Relaxed structures from a DFT study of these cases:
- a 2-atom Mg cluster on bare C54-TiSi2(001)
- a single Mg adatom on bare C54-TiSi2(001)
- a 3-atom Mg cluster on bare C54-TiSi2(001)
- a 4-atom Mg cluster on bare C54-TiSi2(001)
- a 5-atom Mg cluster on bare C54-TiSi2(001)
- a 6-atom Mg cluster on bare C54-TiSi2(001)

They can include metastable forms and reference structures, such as a clean host or a free molecule. Learned potentials proposed many of the starting structures, and made any amorphous part.

A slab (Mg5Si64Ti32), relaxed in PBEsol with the first 48 atoms held:
101
Lattice="12.5473 0 0 -1.763 12.492 0 0 0 25" pbc="T T F"
Si 4.962 0.254 2
Ti 2.242 0.781 2
Si 12.07 1.307 2
Si 9.447 1.816 2
Ti 6.727 2.342 2
Si 4.008 2.869 2
Si 1.384 3.377 2
Ti 11.212 3.904 2
Si 8.493 4.43 2
Si 5.869 4.938 2
Ti 3.15 5.465 2
Si 0.43 5.992 2
Si 10.354 6.5 2
Ti 7.634 7.027 2
Si 4.915 7.553 2
Si 2.292 8.062 2
Ti -0.428 8.588 2
Si 9.4 9.115 2
Si 6.776 9.623 2
Ti 4.057 10.15 2
Si 1.338 10.676 2
Si -1.286 11.184 2
Ti 8.542 11.711 2
Si 5.822 12.238 2
Ti 0 0 4.127
Si 9.828 0.527 4.127
Si 7.204 1.035 4.127
Ti 4.485 1.562 4.127
Si 1.765 2.088 4.127
Si 11.689 2.596 4.127
Ti 8.97 3.123 4.127
Si 6.25 3.65 4.127
Si 3.627 4.158 4.127
Ti 0.907 4.684 4.127
Si 10.735 5.211 4.127
Si 8.111 5.719 4.127
Ti 5.392 6.246 4.127
Si 2.673 6.773 4.127
Si 0.049 7.281 4.127
Ti 9.877 7.807 4.127
Si 7.158 8.334 4.127
Si 4.534 8.842 4.127
Ti 1.814 9.369 4.127
Si -0.905 9.896 4.127
Si 9.019 10.404 4.127
Ti 6.299 10.93 4.127
Si 3.58 11.457 4.127
Si 0.956 11.965 4.127
Si 0.889 1.056 6.242
Si 9.878 4.21 6.244
Ti -0.882 6.246 6.232
Si 0.906 8.282 6.244
Si 9.895 11.436 6.242
Ti 6.274 0 6.27
Si 3.551 0.572 6.301
Ti 10.752 1.572 6.324
Si 8.035 2.111 6.292
Si 5.419 2.575 6.311
Ti 2.682 3.114 6.267
Si -0.029 3.691 6.266
Ti 7.18 4.704 6.297
Si 4.486 5.169 6.274
Si 1.852 5.683 6.259
Si 8.932 6.809 6.259
Si 6.299 7.323 6.274
Ti 3.604 7.788 6.297
Si 10.812 8.801 6.266
Ti 8.102 9.378 6.267
Si 5.364 9.917 6.31
Si 2.749 10.382 6.291
Ti 0.031 10.92 6.324
Si 7.232 11.92 6.302
Si 11.275 0.046 8.366
Ti 8.617 0.799 8.366
Si 5.811 1.236 8.428
Ti 0.323 2.359 8.356
Si 10.213 3.083 8.357
Si 2.168 4.397 8.38
Si -0.472 4.983 8.392
Ti 9.404 5.544 8.384
Si 6.684 6.121 8.368
Si 4.1 6.37 8.367
Ti 1.381 6.949 8.385
Si 11.257 7.51 8.392
Si 8.616 8.095 8.38
Si 0.571 9.409 8.358
Ti 10.46 10.133 8.355
Si 4.973 11.256 8.428
Ti 2.167 11.694 8.366
Si -0.492 12.446 8.365
Si 3.02 1.904 8.513
Si 7.698 3.396 8.456
Ti 4.97 3.88 8.457
Ti 5.815 8.613 8.457
Si 3.086 9.097 8.455
Si 7.764 10.588 8.513
Mg 4.277 1.096 10.686
Mg 7.153 2.065 10.659
Mg 3.625 10.426 10.659
Mg 6.504 11.395 10.686
Mg 4.508 12.49 12.577

A slab (Mg6Si64Ti32), relaxed in r2SCAN+rVV10 with the first 48 atoms held:
102
Lattice="12.5473 0 0 -1.763 12.492 0 0 0 25" pbc="T T F"
Si 4.962 0.254 2
Ti 2.242 0.781 2
Si 12.07 1.307 2
Si 9.447 1.816 2
Ti 6.727 2.342 2
Si 4.008 2.869 2
Si 1.384 3.377 2
Ti 11.212 3.904 2
Si 8.493 4.43 2
Si 5.869 4.938 2
Ti 3.15 5.465 2
Si 0.43 5.992 2
Si 10.354 6.5 2
Ti 7.634 7.027 2
Si 4.915 7.553 2
Si 2.292 8.062 2
Ti -0.428 8.588 2
Si 9.4 9.115 2
Si 6.776 9.623 2
Ti 4.057 10.15 2
Si 1.338 10.676 2
Si -1.286 11.184 2
Ti 8.542 11.711 2
Si 5.822 12.238 2
Ti 0 0 4.127
Si 9.828 0.527 4.127
Si 7.204 1.035 4.127
Ti 4.485 1.562 4.127
Si 1.765 2.088 4.127
Si 11.689 2.596 4.127
Ti 8.97 3.123 4.127
Si 6.25 3.65 4.127
Si 3.627 4.158 4.127
Ti 0.907 4.684 4.127
Si 10.735 5.211 4.127
Si 8.111 5.719 4.127
Ti 5.392 6.246 4.127
Si 2.673 6.773 4.127
Si 0.049 7.281 4.127
Ti 9.877 7.807 4.127
Si 7.158 8.334 4.127
Si 4.534 8.842 4.127
Ti 1.814 9.369 4.127
Si -0.905 9.896 4.127
Si 9.019 10.404 4.127
Ti 6.299 10.93 4.127
Si 3.58 11.457 4.127
Si 0.956 11.965 4.127
Ti 6.279 0.004 6.235
Si 0.91 1.051 6.245
Ti 11.661 6.245 6.248
Ti 8.101 9.386 6.245
Si 9.876 11.446 6.248
Si 3.553 0.533 6.287
Ti 10.745 1.577 6.317
Si 8.034 2.11 6.29
Si 5.429 2.572 6.277
Ti 2.695 3.115 6.266
Si -0.055 3.685 6.277
Si 9.871 4.216 6.274
Ti 7.182 4.689 6.314
Si 4.465 5.216 6.3
Si 1.858 5.693 6.323
Si 8.937 6.807 6.297
Si 6.318 7.306 6.277
Ti 3.605 7.808 6.319
Si 0.907 8.297 6.31
Si 10.839 8.798 6.261
Si 5.351 9.928 6.284
Si 2.755 10.388 6.33
Ti 0.027 10.917 6.325
Si 7.238 11.954 6.26
Si -0.51 12.403 8.341
Si 11.275 0.075 8.375
Ti 8.601 0.789 8.369
Si 5.835 1.248 8.388
Si 3.098 1.8 8.409
Ti 0.306 2.328 8.373
Si 10.168 3.048 8.364
Ti 4.915 3.819 8.406
Si -0.444 4.951 8.406
Si 6.72 6.117 8.379
Si 11.222 7.551 8.404
Si 8.586 8.167 8.409
Ti 5.89 8.69 8.424
Ti 10.405 10.133 8.355
Si 7.681 10.72 8.354
Si 4.991 11.297 8.388
Ti 2.197 11.729 8.444
Si 7.59 3.276 8.505
Si 2.132 4.274 8.457
Ti 9.359 5.525 8.466
Si 4.182 6.466 8.458
Ti 1.431 6.984 8.483
Si 3.202 9.165 8.509
Si 0.48 9.476 8.451
Mg 6.42 4.798 10.74
Mg 3.331 5.047 10.657
Mg 7.456 7.514 10.697
Mg 4.084 10.712 10.72
Mg 1.647 9.16 10.77
Mg 4.322 7.776 10.874

A slab (Mg6Si64Ti32), relaxed in r2SCAN+rVV10 with the first 48 atoms held:
102
Lattice="12.5473 0 0 -1.763 12.492 0 0 0 25" pbc="T T F"
Si 4.962 0.254 2
Ti 2.242 0.781 2
Si 12.07 1.307 2
Si 9.447 1.816 2
Ti 6.727 2.342 2
Si 4.008 2.869 2
Si 1.384 3.377 2
Ti 11.212 3.904 2
Si 8.493 4.43 2
Si 5.869 4.938 2
Ti 3.15 5.465 2
Si 0.43 5.992 2
Si 10.354 6.5 2
Ti 7.634 7.027 2
Si 4.915 7.553 2
Si 2.292 8.062 2
Ti -0.428 8.588 2
Si 9.4 9.115 2
Si 6.776 9.623 2
Ti 4.057 10.15 2
Si 1.338 10.676 2
Si -1.286 11.184 2
Ti 8.542 11.711 2
Si 5.822 12.238 2
Ti 0 0 4.127
Si 9.828 0.527 4.127
Si 7.204 1.035 4.127
Ti 4.485 1.562 4.127
Si 1.765 2.088 4.127
Si 11.689 2.596 4.127
Ti 8.97 3.123 4.127
Si 6.25 3.65 4.127
Si 3.627 4.158 4.127
Ti 0.907 4.684 4.127
Si 10.735 5.211 4.127
Si 8.111 5.719 4.127
Ti 5.392 6.246 4.127
Si 2.673 6.773 4.127
Si 0.049 7.281 4.127
Ti 9.877 7.807 4.127
Si 7.158 8.334 4.127
Si 4.534 8.842 4.127
Ti 1.814 9.369 4.127
Si -0.905 9.896 4.127
Si 9.019 10.404 4.127
Ti 6.299 10.93 4.127
Si 3.58 11.457 4.127
Si 0.956 11.965 4.127
Si 8.062 2.025 6.236
Si 4.479 5.184 6.239
Si 2.734 10.453 6.24
Ti 4.517 12.486 6.224
Si 3.543 0.568 6.264
Si 0.911 1.086 6.256
Ti 10.761 1.549 6.281
Si 5.432 2.533 6.269
Ti 2.698 3.132 6.267
Si -0.056 3.691 6.321
Si 9.897 4.153 6.29
Ti 7.18 4.654 6.309
Si 1.831 5.675 6.312
Ti 11.661 6.251 6.309
Si 8.928 6.82 6.324
Si 6.302 7.295 6.27
Ti 3.607 7.809 6.329
Si 0.884 8.331 6.294
Si 10.816 8.806 6.315
Ti 8.07 9.37 6.271
Si 5.372 9.93 6.285
Ti 0.023 10.95 6.322
Si 9.862 11.439 6.251
Si 7.252 11.931 6.269
Si 11.312 0.157 8.348
Si 7.7 3.133 8.324
Ti 8.568 0.711 8.407
Si 5.896 1.217 8.421
Si 3.236 1.849 8.372
Ti 0.441 2.382 8.432
Si 10.258 2.883 8.403
Ti 5.061 3.86 8.351
Ti 9.251 5.412 8.427
Si 6.604 6.102 8.393
Si 4.113 6.262 8.375
Ti 1.42 7.011 8.381
Ti 5.771 8.611 8.386
Si 3.132 9.366 8.355
Si 0.644 9.585 8.439
Ti 10.476 10.212 8.404
Si 7.649 10.686 8.404
Si 4.934 11.28 8.427
Ti 2.254 11.789 8.39
Si -0.438 12.447 8.356
Si 2.407 4.37 8.544
Si -0.612 4.962 8.531
Si 11.072 7.497 8.521
Si 8.499 8.231 8.521
Mg 1.024 5.118 10.694
Mg 7.689 6.702 10.667
Mg -0.009 8.416 10.672
Mg 11.261 3.278 10.768
Mg 9.62 8.866 10.882
Mg 10.731 6.109 10.975

A slab (Mg6Si64Ti32), relaxed in r2SCAN+rVV10 with the first 48 atoms held:
102
Lattice="12.5473 0 0 -1.763 12.492 0 0 0 25" pbc="T T F"
Si 4.962 0.254 2
Ti 2.242 0.781 2
Si 12.07 1.307 2
Si 9.447 1.816 2
Ti 6.727 2.342 2
Si 4.008 2.869 2
Si 1.384 3.377 2
Ti 11.212 3.904 2
Si 8.493 4.43 2
Si 5.869 4.938 2
Ti 3.15 5.465 2
Si 0.43 5.992 2
Si 10.354 6.5 2
Ti 7.634 7.027 2
Si 4.915 7.553 2
Si 2.292 8.062 2
Ti -0.428 8.588 2
Si 9.4 9.115 2
Si 6.776 9.623 2
Ti 4.057 10.15 2
Si 1.338 10.676 2
Si -1.286 11.184 2
Ti 8.542 11.711 2
Si 5.822 12.238 2
Ti 0 0 4.127
Si 9.828 0.527 4.127
Si 7.204 1.035 4.127
Ti 4.485 1.562 4.127
Si 1.765 2.088 4.127
Si 11.689 2.596 4.127
Ti 8.97 3.123 4.127
Si 6.25 3.65 4.127
Si 3.627 4.158 4.127
Ti 0.907 4.684 4.127
Si 10.735 5.211 4.127
Si 8.111 5.719 4.127
Ti 5.392 6.246 4.127
Si 2.673 6.773 4.127
Si 0.049 7.281 4.127
Ti 9.877 7.807 4.127
Si 7.158 8.334 4.127
Si 4.534 8.842 4.127
Ti 1.814 9.369 4.127
Si -0.905 9.896 4.127
Si 9.019 10.404 4.127
Ti 6.299 10.93 4.127
Si 3.58 11.457 4.127
Si 0.956 11.965 4.127
Si 9.889 4.208 6.241
Ti -0.875 6.241 6.223
Si 0.907 8.27 6.236
Si 9.871 11.43 6.241
Ti 6.268 0.005 6.308
Si 3.535 0.573 6.322
Si 0.91 1.05 6.27
Ti 10.763 1.563 6.327
Si 8.04 2.082 6.293
Si 5.425 2.56 6.313
Ti 2.68 3.124 6.27
Si -0.019 3.684 6.286
Ti 7.18 4.703 6.323
Si 4.472 5.191 6.251
Si 1.858 5.686 6.267
Si 8.936 6.816 6.267
Si 6.303 7.332 6.255
Ti 3.606 7.795 6.283
Si 10.822 8.779 6.27
Ti 8.088 9.378 6.265
Si 5.338 9.938 6.321
Si 2.741 10.401 6.288
Ti 0.024 10.901 6.307
Si 7.226 11.92 6.311
Si 0.544 9.38 8.324
Si 11.269 0.02 8.377
Ti 8.577 0.761 8.382
Ti 0.379 2.368 8.386
Si 10.294 3.119 8.356
Si 7.808 3.334 8.438
Ti 5.087 3.962 8.402
Si 2.26 4.445 8.398
Si -0.465 5.048 8.433
Ti 9.407 5.545 8.39
Si 6.715 6.202 8.355
Si 4.161 6.397 8.35
Ti 1.418 6.958 8.405
Si 11.295 7.456 8.423
Si 8.624 8.107 8.378
Ti 5.829 8.628 8.43
Si 3.095 9.135 8.399
Ti 10.459 10.106 8.354
Ti 2.096 11.66 8.427
Si -0.551 12.351 8.391
Si 5.675 1.255 8.518
Si 3.109 1.988 8.522
Si 7.809 10.605 8.546
Si 4.779 11.212 8.53
Mg 2.3 0.45 10.669
Mg 7.151 2.168 10.674
Mg 6.415 11.352 10.693
Mg 4.101 9.521 10.766
Mg 4.229 2.62 10.885
Mg 3.583 12.354 10.971

A slab (Mg6Si64Ti32, net moment 1.8 μB), relaxed in r2SCAN+rVV10 with the first 48 atoms held:
102
Lattice="12.5473 0 0 -1.763 12.492 0 0 0 25" pbc="T T F"
Si 4.962 0.254 2
Ti 2.242 0.781 2
Si 12.07 1.307 2
Si 9.447 1.816 2
Ti 6.727 2.342 2
Si 4.008 2.869 2
Si 1.384 3.377 2
Ti 11.212 3.904 2
Si 8.493 4.43 2
Si 5.869 4.938 2
Ti 3.15 5.465 2
Si 0.43 5.992 2
Si 10.354 6.5 2
Ti 7.634 7.027 2
Si 4.915 7.553 2
Si 2.292 8.062 2
Ti -0.428 8.588 2
Si 9.4 9.115 2
Si 6.776 9.623 2
Ti 4.057 10.15 2
Si 1.338 10.676 2
Si -1.286 11.184 2
Ti 8.542 11.711 2
Si 5.822 12.238 2
Ti 0 0 4.127
Si 9.828 0.527 4.127
Si 7.204 1.035 4.127
Ti 4.485 1.562 4.127
Si 1.765 2.088 4.127
Si 11.689 2.596 4.127
Ti 8.97 3.123 4.127
Si 6.25 3.65 4.127
Si 3.627 4.158 4.127
Ti 0.907 4.684 4.127
Si 10.735 5.211 4.127
Si 8.111 5.719 4.127
Ti 5.392 6.246 4.127
Si 2.673 6.773 4.127
Si 0.049 7.281 4.127
Ti 9.877 7.807 4.127
Si 7.158 8.334 4.127
Si 4.534 8.842 4.127
Ti 1.814 9.369 4.127
Si -0.905 9.896 4.127
Si 9.019 10.404 4.127
Ti 6.299 10.93 4.127
Si 3.58 11.457 4.127
Si 0.956 11.965 4.127
Si 0.902 1.105 6.24
Ti 2.711 3.117 6.217
Si 4.505 5.152 6.246
Ti 4.485 12.481 6.209
Si 3.526 0.58 6.277
Ti 10.737 1.572 6.279
Si 8.031 2.045 6.265
Si 5.44 2.543 6.288
Si -0.074 3.688 6.297
Si 9.909 4.165 6.341
Si 1.855 5.661 6.277
Ti -0.867 6.257 6.34
Si 8.941 6.812 6.332
Si 6.334 7.255 6.316
Ti 3.6 7.817 6.319
Si 0.895 8.357 6.253
Si 10.82 8.824 6.297
Ti 8.081 9.372 6.27
Si 5.365 9.931 6.28
Si 2.7 10.451 6.25
Ti 0.012 10.967 6.312
Si 9.835 11.48 6.251
Si 7.237 11.926 6.272
Ti 7.188 4.658 6.354
Si 4.11 6.271 8.346
Ti 1.524 7.051 8.336
Ti 10.457 10.269 8.35
Si -0.494 12.476 8.339
Si 11.244 0.214 8.354
Ti 8.486 0.663 8.407
Si 5.832 1.157 8.422
Si 3.095 1.905 8.418
Ti 0.387 2.389 8.415
Ti 4.99 3.845 8.417
Si 2.281 4.319 8.422
Ti 5.72 8.623 8.386
Si 3.067 9.357 8.371
Si 0.56 9.478 8.413
Si 7.601 10.645 8.406
Si 4.847 11.259 8.411
Ti 2.165 11.78 8.388
Si 10.102 2.786 8.46
Si 7.526 3.073 8.455
Ti 9.501 5.578 8.481
Si 6.575 6.082 8.519
Si 11.326 7.689 8.513
Si -0.137 5.017 8.572
Si 8.594 8.29 8.554
Mg 7.463 4.526 10.633
Mg 10.977 3.815 10.665
Mg 7.25 7.513 10.747
Mg -0.286 6.551 10.817
Mg 10.112 8.663 10.787
Mg 9.59 6.07 11.985

A slab (Mg6Si64Ti32), relaxed in r2SCAN+rVV10 with the first 48 atoms held:
102
Lattice="12.5473 0 0 -1.763 12.492 0 0 0 25" pbc="T T F"
Si 4.962 0.254 2
Ti 2.242 0.781 2
Si 12.07 1.307 2
Si 9.447 1.816 2
Ti 6.727 2.342 2
Si 4.008 2.869 2
Si 1.384 3.377 2
Ti 11.212 3.904 2
Si 8.493 4.43 2
Si 5.869 4.938 2
Ti 3.15 5.465 2
Si 0.43 5.992 2
Si 10.354 6.5 2
Ti 7.634 7.027 2
Si 4.915 7.553 2
Si 2.292 8.062 2
Ti -0.428 8.588 2
Si 9.4 9.115 2
Si 6.776 9.623 2
Ti 4.057 10.15 2
Si 1.338 10.676 2
Si -1.286 11.184 2
Ti 8.542 11.711 2
Si 5.822 12.238 2
Ti 0 0 4.127
Si 9.828 0.527 4.127
Si 7.204 1.035 4.127
Ti 4.485 1.562 4.127
Si 1.765 2.088 4.127
Si 11.689 2.596 4.127
Ti 8.97 3.123 4.127
Si 6.25 3.65 4.127
Si 3.627 4.158 4.127
Ti 0.907 4.684 4.127
Si 10.735 5.211 4.127
Si 8.111 5.719 4.127
Ti 5.392 6.246 4.127
Si 2.673 6.773 4.127
Si 0.049 7.281 4.127
Ti 9.877 7.807 4.127
Si 7.158 8.334 4.127
Si 4.534 8.842 4.127
Ti 1.814 9.369 4.127
Si -0.905 9.896 4.127
Si 9.019 10.404 4.127
Ti 6.299 10.93 4.127
Si 3.58 11.457 4.127
Si 0.956 11.965 4.127
Si 0.894 1.048 6.242
Ti 2.682 3.131 6.248
Si -0.046 3.635 6.243
Si 10.826 8.812 6.211
Si 5.508 9.815 6.213
Si 9.86 11.461 6.225
Si 3.529 0.602 6.282
Ti 10.719 1.563 6.3
Si 7.989 2.119 6.341
Si 5.433 2.622 6.282
Si 9.878 4.198 6.264
Ti 7.18 4.691 6.265
Si 4.424 5.267 6.261
Si 1.85 5.67 6.277
Ti -0.859 6.227 6.272
Si 8.958 6.785 6.28
Si 6.353 7.225 6.276
Ti 3.594 7.832 6.312
Si 0.929 8.285 6.301
Ti 8.123 9.368 6.267
Si 2.661 10.449 6.256
Ti 0.039 10.91 6.34
Si 7.208 11.947 6.328
Ti 6.252 0.014 6.411
Si 4.257 10.341 8.108
Si 11.257 7.716 8.346
Ti 10.474 10.154 8.273
Si -0.578 12.393 8.339
Si 11.251 0.026 8.387
Ti 8.691 0.857 8.437
Ti 0.23 2.266 8.376
Si 10.173 3.053 8.375
Ti 4.803 3.993 8.374
Si -0.487 4.76 8.35
Ti 9.477 5.532 8.422
Si 6.746 5.945 8.449
Si 4.132 6.564 8.398
Ti 1.211 6.784 8.405
Si 8.781 8.111 8.383
Ti 6.062 8.52 8.387
Si 0.656 9.357 8.442
Si 7.744 10.702 8.415
Ti 2.104 11.756 8.393
Si 5.264 1.55 8.498
Si 2.885 1.877 8.461
Si 7.627 3.499 8.508
Si 2.033 4.201 8.5
Si 4.637 12.338 9.387
Mg 3.003 8.665 9.697
Mg 5.995 10.36 10.463
Mg 3.132 5.356 10.601
Mg 8.15 7.014 10.679
Mg 6.467 4.537 10.784
Mg 5.302 7.225 10.953

A slab (Mg6Si64Ti32), relaxed in RPBE with the first 48 atoms held:
102
Lattice="12.5473 0 0 -1.763 12.492 0 0 0 25" pbc="T T F"
Si 4.962 0.254 2
Ti 2.242 0.781 2
Si 12.07 1.307 2
Si 9.447 1.816 2
Ti 6.727 2.342 2
Si 4.008 2.869 2
Si 1.384 3.377 2
Ti 11.212 3.904 2
Si 8.493 4.43 2
Si 5.869 4.938 2
Ti 3.15 5.465 2
Si 0.43 5.992 2
Si 10.354 6.5 2
Ti 7.634 7.027 2
Si 4.915 7.553 2
Si 2.292 8.062 2
Ti -0.428 8.588 2
Si 9.4 9.115 2
Si 6.776 9.623 2
Ti 4.057 10.15 2
Si 1.338 10.676 2
Si -1.286 11.184 2
Ti 8.542 11.711 2
Si 5.822 12.238 2
Ti 0 0 4.127
Si 9.828 0.527 4.127
Si 7.204 1.035 4.127
Ti 4.485 1.562 4.127
Si 1.765 2.088 4.127
Si 11.689 2.596 4.127
Ti 8.97 3.123 4.127
Si 6.25 3.65 4.127
Si 3.627 4.158 4.127
Ti 0.907 4.684 4.127
Si 10.735 5.211 4.127
Si 8.111 5.719 4.127
Ti 5.392 6.246 4.127
Si 2.673 6.773 4.127
Si 0.049 7.281 4.127
Ti 9.877 7.807 4.127
Si 7.158 8.334 4.127
Si 4.534 8.842 4.127
Ti 1.814 9.369 4.127
Si -0.905 9.896 4.127
Si 9.019 10.404 4.127
Ti 6.299 10.93 4.127
Si 3.58 11.457 4.127
Si 0.956 11.965 4.127
Si 3.553 0.55 6.299
Si 0.925 1.06 6.302
Ti 10.764 1.552 6.309
Si 8.054 2.043 6.285
Si 5.429 2.551 6.301
Ti 2.699 3.135 6.311
Si 9.906 4.144 6.331
Ti 7.179 4.658 6.324
Si 4.462 5.202 6.284
Ti 11.663 6.25 6.346
Si 6.308 7.285 6.309
Ti 3.603 7.81 6.345
Si 0.87 8.344 6.334
Ti 8.073 9.366 6.31
Si 5.37 9.913 6.319
Si 2.749 10.434 6.286
Ti 0.024 10.943 6.328
Si 9.855 11.445 6.298
Si 7.252 11.932 6.315
Ti 4.521 12.482 6.272
Si -0.048 3.684 6.363
Si 1.833 5.691 6.353
Si 8.926 6.805 6.352
Si 10.813 8.816 6.353
Si 11.299 0.196 8.425
Si 3.229 1.821 8.427
Si 7.699 3.195 8.401
Ti 5.024 3.865 8.434
Si 3.105 9.303 8.428
Si -0.413 12.365 8.434
Ti 8.546 0.719 8.483
Si 5.884 1.273 8.464
Ti 0.47 2.357 8.512
Si 10.287 2.846 8.495
Ti 9.286 5.413 8.507
Si 6.636 6.056 8.452
Si 4.113 6.316 8.455
Ti 1.403 7.04 8.471
Ti 5.776 8.594 8.474
Si 0.598 9.655 8.516
Ti 10.437 10.202 8.497
Si 7.648 10.673 8.492
Si 4.964 11.214 8.471
Ti 2.294 11.784 8.472
Si 2.349 4.424 8.597
Si -0.545 4.957 8.598
Si 11.091 7.494 8.588
Si 8.498 8.162 8.559
Mg 7.635 6.64 10.814
Mg -0.099 8.511 10.795
Mg 11.325 3.282 10.893
Mg 1.048 5.236 10.855
Mg 9.462 8.924 11.017
Mg 10.7 6.131 11.125

A slab (Mg6Si64Ti32), relaxed in PBEsol with the first 48 atoms held:
102
Lattice="12.5473 0 0 -1.763 12.492 0 0 0 25" pbc="T T F"
Si 4.962 0.254 2
Ti 2.242 0.781 2
Si 12.07 1.307 2
Si 9.447 1.816 2
Ti 6.727 2.342 2
Si 4.008 2.869 2
Si 1.384 3.377 2
Ti 11.212 3.904 2
Si 8.493 4.43 2
Si 5.869 4.938 2
Ti 3.15 5.465 2
Si 0.43 5.992 2
Si 10.354 6.5 2
Ti 7.634 7.027 2
Si 4.915 7.553 2
Si 2.292 8.062 2
Ti -0.428 8.588 2
Si 9.4 9.115 2
Si 6.776 9.623 2
Ti 4.057 10.15 2
Si 1.338 10.676 2
Si -1.286 11.184 2
Ti 8.542 11.711 2
Si 5.822 12.238 2
Ti 0 0 4.127
Si 9.828 0.527 4.127
Si 7.204 1.035 4.127
Ti 4.485 1.562 4.127
Si 1.765 2.088 4.127
Si 11.689 2.596 4.127
Ti 8.97 3.123 4.127
Si 6.25 3.65 4.127
Si 3.627 4.158 4.127
Ti 0.907 4.684 4.127
Si 10.735 5.211 4.127
Si 8.111 5.719 4.127
Ti 5.392 6.246 4.127
Si 2.673 6.773 4.127
Si 0.049 7.281 4.127
Ti 9.877 7.807 4.127
Si 7.158 8.334 4.127
Si 4.534 8.842 4.127
Ti 1.814 9.369 4.127
Si -0.905 9.896 4.127
Si 9.019 10.404 4.127
Ti 6.299 10.93 4.127
Si 3.58 11.457 4.127
Si 0.956 11.965 4.127
Si 3.568 0.538 6.25
Si 8.062 2.05 6.246
Si 5.415 2.565 6.25
Si 4.472 5.201 6.236
Si 2.739 10.43 6.242
Si 0.913 1.063 6.257
Ti 10.76 1.551 6.27
Ti 2.701 3.131 6.281
Si -0.038 3.682 6.316
Si 9.896 4.147 6.286
Ti 7.179 4.657 6.283
Si 1.819 5.698 6.299
Ti 11.66 6.253 6.305
Si 8.94 6.804 6.31
Si 6.303 7.282 6.264
Ti 3.606 7.807 6.312
Si 0.882 8.341 6.287
Si 10.803 8.821 6.308
Ti 8.074 9.369 6.274
Si 5.383 9.898 6.266
Ti 0.025 10.945 6.286
Si 9.865 11.446 6.254
Si 7.238 11.939 6.267
Ti 4.521 12.482 6.254
Si 3.229 1.776 8.342
Si 7.685 3.215 8.335
Ti 4.995 3.875 8.342
Si 11.299 0.206 8.35
Ti 8.523 0.731 8.388
Si 5.854 1.335 8.365
Ti 0.48 2.353 8.419
Si 10.285 2.844 8.407
Ti 9.301 5.413 8.418
Si 6.648 6.039 8.366
Si 4.115 6.317 8.371
Ti 1.395 7.037 8.382
Ti 5.796 8.581 8.381
Si 3.106 9.294 8.352
Si 0.583 9.655 8.418
Ti 10.433 10.216 8.403
Si 7.652 10.704 8.399
Si 4.996 11.148 8.373
Ti 2.315 11.77 8.378
Si -0.404 12.363 8.357
Si 2.322 4.46 8.475
Si -0.541 4.945 8.504
Si 11.095 7.526 8.498
Si 8.501 8.164 8.477
Mg 11.369 3.281 10.742
Mg 1.067 5.206 10.705
Mg 7.718 6.63 10.656
Mg -0.027 8.46 10.658
Mg 10.763 6.113 10.938
Mg 9.576 8.864 10.855

A slab (Mg6Si64Ti32), relaxed in RPBE with the first 48 atoms held:
102
Lattice="12.5473 0 0 -1.763 12.492 0 0 0 25" pbc="T T F"
Si 4.962 0.254 2
Ti 2.242 0.781 2
Si 12.07 1.307 2
Si 9.447 1.816 2
Ti 6.727 2.342 2
Si 4.008 2.869 2
Si 1.384 3.377 2
Ti 11.212 3.904 2
Si 8.493 4.43 2
Si 5.869 4.938 2
Ti 3.15 5.465 2
Si 0.43 5.992 2
Si 10.354 6.5 2
Ti 7.634 7.027 2
Si 4.915 7.553 2
Si 2.292 8.062 2
Ti -0.428 8.588 2
Si 9.4 9.115 2
Si 6.776 9.623 2
Ti 4.057 10.15 2
Si 1.338 10.676 2
Si -1.286 11.184 2
Ti 8.542 11.711 2
Si 5.822 12.238 2
Ti 0 0 4.127
Si 9.828 0.527 4.127
Si 7.204 1.035 4.127
Ti 4.485 1.562 4.127
Si 1.765 2.088 4.127
Si 11.689 2.596 4.127
Ti 8.97 3.123 4.127
Si 6.25 3.65 4.127
Si 3.627 4.158 4.127
Ti 0.907 4.684 4.127
Si 10.735 5.211 4.127
Si 8.111 5.719 4.127
Ti 5.392 6.246 4.127
Si 2.673 6.773 4.127
Si 0.049 7.281 4.127
Ti 9.877 7.807 4.127
Si 7.158 8.334 4.127
Si 4.534 8.842 4.127
Ti 1.814 9.369 4.127
Si -0.905 9.896 4.127
Si 9.019 10.404 4.127
Ti 6.299 10.93 4.127
Si 3.58 11.457 4.127
Si 0.956 11.965 4.127
Ti 4.488 12.482 6.249
Si 3.528 0.57 6.313
Si 0.91 1.091 6.29
Ti 10.741 1.569 6.303
Si 8.031 2.055 6.303
Si 5.436 2.552 6.325
Ti 2.709 3.119 6.258
Si -0.065 3.685 6.344
Si 4.494 5.168 6.291
Si 1.853 5.671 6.312
Ti 3.599 7.815 6.341
Si 0.884 8.355 6.296
Si 10.823 8.823 6.34
Ti 8.083 9.367 6.314
Si 5.363 9.924 6.316
Si 2.711 10.439 6.291
Ti 0.013 10.962 6.333
Si 9.836 11.479 6.292
Si 7.235 11.929 6.313
Si 9.909 4.157 6.375
Ti 7.195 4.662 6.381
Ti -0.87 6.256 6.366
Si 8.946 6.804 6.356
Si 6.329 7.257 6.351
Si 11.236 0.241 8.428
Si 4.129 6.312 8.421
Ti 1.514 7.051 8.42
Si 3.063 9.314 8.434
Ti 10.432 10.262 8.433
Si -0.478 12.427 8.416
Ti 8.486 0.675 8.484
Si 5.822 1.196 8.473
Si 3.115 1.885 8.476
Ti 0.407 2.384 8.508
Si 10.167 2.772 8.538
Si 7.584 3.144 8.507
Ti 4.982 3.851 8.496
Si 2.265 4.358 8.476
Ti 9.454 5.551 8.516
Ti 5.731 8.624 8.472
Si 0.526 9.5 8.489
Si 7.596 10.642 8.477
Si 4.864 11.237 8.466
Ti 2.18 11.768 8.47
Si -0.221 5.026 8.643
Si 6.626 6.086 8.583
Si 11.289 7.639 8.593
Si 8.575 8.246 8.642
Mg 10.976 3.796 10.814
Mg 7.498 4.536 10.773
Mg 7.191 7.566 10.931
Mg 10.144 8.729 10.939
Mg -0.231 6.551 10.965
Mg 9.629 6.112 12.174
